According to transition-state theory on rev-vdW-DF2//r2SCAN+rVV10 (no better than guessing on published processes), the initial uptake of dicarbonyl(methylcyclopentadienyl)(nitrosyl)molybdenum after the inhibitor aniline (100 Pa; a full layer wherever it stays) on clean W(110) vs. a-Si₃N₄ bearing 4.3 NH₂/nm² and 4.3 NH/nm² (precursor pressure at the surface 10 Pa) (remark: this method missed its lab check on sticking probabilities; first steps on ideal surfaces, not a film's selectivity; one patch of a glass that a learned potential made; the slab has a lower form; this approach missed its lab check on selectivity; uptake on W(110) may be too high) has a log10 of the uptake rate on W(110) over that on Si3N4 (150 °C) of 12.9, a log10 of the uptake rate on W(110) over that on Si3N4 (250 °C) of 11.5 and a log10 of the uptake rate on W(110) over that on Si3N4 (350 °C) of 10.5.